| crystal | space group | system | functional | remark | energy relative to the Cm structure [meV/atom] |
|---|---|---|---|---|---|
| In2PAs | No. 115 | - | rSCAN | - | 1.59 |
| SiGe | P63/mmc | - | PET-OMat-S (machine-learned potential) | - | 373.8 |
| SiO2 | P6222 | - | DFT-r2SCAN | doubtful: it includes the strain energy of another functional's geometry | -10.72 |
| 2H-SiC | P63mc | started as wurtzite | DFT-PBE | doubtful: it includes the strain energy of another functional's geometry | -264.5 |
| 3C-germanium carbide | - | - | MACE-MPA-0 (machine-learned potential) | - | -330.1 |
| SnSi2 (tin silicide) | No. 139 | - | DFT-PBE | doubtful: it includes the strain energy of another functional's geometry | 228.2 |
| SnGe (tin germanide) | No. 186 | - | PET-OMAD-S (machine-learned potential) | - | -39.04 |
| GaAlAs2 (gallium aluminum arsenide) | No. 156 | - | AM05 | - | 0.23 |
| orthorhombic perovskite lanthanum yttrium oxide | - | started as Pnma | LAK | doubtful: it includes the strain energy of another functional's geometry | -37.32 |
| MgZnO2 (magnesium zinc oxide) | No. 166 | - | DFT-r2SCAN | doubtful: it includes the strain energy of another functional's geometry | -4.10 |
| Cd2SeTe | No. 160 | - | DFT-PBEsol | - | 0.58 |
| Al2PAs | No. 115 | - | r²SCAN+D3(BJ) | doubtful: it includes the strain energy of another functional's geometry | -0.30 |
| MgCdTe2 (magnesium cadmium telluride) | No. 122 | - | r²SCAN+rVV10 | - | -2.03 |
| Cd4SeTe3 | No. 25 | - | Stillinger-Weber (force field) | - | -3.54 |
| Zn2SSe | P-4m2 | - | DFT-r2SCAN | doubtful: it includes the strain energy of another functional's geometry | 2.88 |
| CuZr | R-3m | - | WC | doubtful: it includes the strain energy of another functional's geometry | 334.0 |